Computed values

DD-RSH-CAM predicts that NaTlO2 in R3m has a calculated band gap of 2.56 eV. r2SCAN meta-GGA predicts that Al5P3Sb2 in R3m (-4.5% biaxial strain in the (10-10) plane) (remark: without LO-TO splitting) has a highest phonon wavenumber at q = 0 (without LO–TO splitting) of 473 cm-1. r2SCAN meta-GGA predicts that antiperovskite Fe3PtN has a lowest ω_opt(Γ) (< 0 if imaginary) of 146.0 cm-1. HSE06 hybrid DFT predicts that CdMnSe2 in Pmm2 (remark: not the ground state) has a largest single-site spin moment (m_max) of 4.608 μ_B. PET-OMAD-S (machine-learned potential) gives silver aluminium telluride (AgAlTe2) in I-42d (-0.8% strain applied along the [110] axis) a strain-induced change in total energy of 0.306 meV atom⁻¹ and a uniaxial stress (tension positive) of -0.399 GPa. DFT (PBEsol) predicts that Rb2NaAgTiSe4 in C222 has an electron band mass of 1.19 mₑ. MACE-MPA-0 (machine-learned potential) gives Sr8RuIr3 in Pm-3m (remark: without LO-TO splitting) a highest phonon wavenumber at q = 0 (without LO–TO splitting) of 130 cm-1. DFT (PBEsol) predicts that Pd2NiGa in P4/mmm has a net magnetic moment μ of 0.14 μ_B/atom. DFT (PBEsol) gives In2Ga3P3Se3 in Pmm2 a volume per atom of 23.8 Å³/atom. PBEsol+D3(BJ) predicts that CaCu2Ga3 in P6/mmm (remark: doubtful: it includes the strain energy of another functional's geometry) has a formation energy of -0.35 eV atom⁻¹. rVV10 predicts that Sn2SSe2Te in P3m1 has a density of states N(E) averaged over approximately EF ± 0.2 eV of 0.268 states/eV per atom, an arithmetic mean of the Voigt and Reuss shear moduli of 13.77 GPa, a VRH-averaged elastic modulus E of 36.57 GPa, an elastic tensor component C11 of 74.36 GPa, an elastic tensor component C12 of 38.12 GPa and an elastic tensor component C13 of 22.70 GPa. r2SCAN meta-GGA predicts that Ba2CdB2O6 in C2/m (+1% strain applied along the [010] axis) (remark: without LO-TO splitting) has a highest phonon wavenumber at q = 0 (without LO–TO splitting) of 1227 cm-1. DFT (PBEsol) gives BaSrPCl in R3m a lowest ω_opt(Γ) (< 0 if imaginary) of 86.59 cm-1. DFT-LDA gives Ca4Te3O in Pm-3m (remark: doubtful: it includes the strain energy of another functional's geometry) a formation energy of -1.65 eV atom⁻¹. PET-MAD-S 1.6 (machine-learned potential) gives GaB2P3 in P3m1 (-1.6% biaxial strain in the (0001) plane) a volume per atom of 13.9 Å³/atom. optB88-vdW gives zinc silicon nitride (ZnSiN2) in R3m a volume per atom of 10.8 Å³/atom.